{"compound": "an adatom of Mg on free-standing monolayer 2H-MoTe2", "method": "r2SCAN+rVV10", "remark": "the carrier is lower when delocalised; such values missed their lab check", "acceptor level (0/-) above Ev [eV]": 1.45, "acceptor level (0/-) below Ec [eV]": -0.27, "(0/-1) transition level referenced to vacuum [eV]": -3.63}
{"compound": "isolated Sn adatom on an unsupported 1T-PtSe2 monolayer", "method": "dielectric-dependent range-separated hybrid r2SCAN", "remark": "such values missed their lab check", "double donor level (2+/+) above Ev [eV]": 0.34, "double donor level (2+/+) below Ec [eV]": 2.13, "(+2/+1) transition level referenced to vacuum [eV]": -6.10, "donor level (+/0) above Ev [eV]": 0.94, "donor level (+/0) below Ec [eV]": 1.54, "(+1/0) transition level referenced to vacuum [eV]": -5.51}
{"compound": "hexagonal lanthanum(III) oxide", "space_group": "P-3m1, #164", "system": "Ge atom occupying a La lattice site, total magnetic moment 0 μB for q = -1 and 1 μB for q = -2", "method": "DD-r2SCAN", "remark": "one charge is never the lowest (negative U)", "double acceptor level (-/2-) above Ev [eV]": 5.29, "double acceptor level (-/2-) below Ec [eV]": 0.74}
{"compound": "wurtzite aluminum nitride", "system": "As atom occupying an Al lattice site, total magnetic moment 1 μB for q = -1 and 0 μB for q = -2", "method": "r²SCAN", "remark": "one charge is never the lowest (negative U); this method missed its lab check", "double acceptor level (-/2-) above Ev [eV]": 3.97, "double acceptor level (-/2-) below Ec [eV]": 0.93}